We ran MACE-MPA-0 (machine-learned potential) on NbBaSr2O6 (space group C2/m) (remark: without LO-TO splitting) and found that its highest zone-center phonon is 658 cm-1.
When Nb7V3 (space group C2/m) is calculated with HSE06, the calculated band gap is 0.00 eV.
We ran r²SCAN on silver phosphate (space group Pnma) and found that its density is 6.235 g/cm³, its mean distance to the nearest neighbour is 1.834 Å, its lattice constant a is 12.21 Å, its lattice constant b is 6.629 Å, its lattice constant c is 5.507 Å and its mean distance from the Ag site to its 4 nearest neighbours is 2.374 Å. When Ag3PO4 (cubic, P-43n) is measured, the density is 6.37 g/cm³ (298 K).
We ran PBEsol+SOC on Ga3Co4W (space group P4/mmm) and found that its density of states within about 0.2 eV of the Fermi level is 0.615 states/eV per atom.